Calculated properties

formula & symmetry & case & method & remark & distance between As and its nearest neighbor O in the +5 charge state [Å] \\
\hline
inverse spinel dizinc stannate & P4$_1$22 & arsenic at an interstitial site (As$_{i}$) & DFT-r2SCAN & the guest may have taken a host atom's site & 1.83 \\